Calculated properties

Task: estimate the PW6B95-D3(BJ)//ωB97X-D3(BJ) result for a ligand-transfer intermediate in the gas-phase reaction TiBr₄ + AlCl₃ → TiBr₃Cl + AlBrCl₂ (singlet, with both the reactant and the product bonds) (remark: not checked against measurements).
Answer: ΔH_298 with respect to the isolated reactants -58.3 kJ mol⁻¹